We ran r2SCAN+rVV10 on a full inhibitor layer of aniline (bound by aniline + OH* → C6H6N* + H2O) on amorphous InGaZnO₄ with 6.9 OH/nm² (supercell area 1.16 nm², surface density 4.3 molecules per nm²) (remark: one patch of a glass that a learned potential made; sensitive to the site; the slab has a lower form) and found that its average N-Ga bond length to the surface is 1.88 Å, its average N-Zn bond length to the surface is 1.96 Å, its average N-In bond length to the surface is 2.22 Å, its mean q_B of the largest adsorbed fragment of each molecule is -0.57 e and its change in surface dipole moment per simulation cell from the uninhibited surface (positive when its positive end faces outward) is -0.17 e Å.